First-principles data

According to r²SCAN+rVV10, cubic In$_{7}$AlSb$_{8}$ (F-43m) has a highest mode slope of 8.9 cm-1/GPa, a highest mode Gruneisen parameter of 1.47, a least Gruneisen parameter of modes from 50 cm-1 of 0.5 and a bulk modulus of 47 GPa.
According to r2SCAN meta-GGA, rhombohedral Ni$_{2}$PtSi$_{4}$ (R-3m) (remark: In frozen waves, with the same functional and other k-points, the mode nearest to the one at 252 cm⁻¹ lies at 237, so that frequency is doubtful) has a highest mode slope of 3.9 cm-1/GPa, a highest mode Gruneisen parameter of 1.82, a least Gruneisen parameter of modes from 50 cm-1 of 1.63 and a bulk modulus of 181 GPa.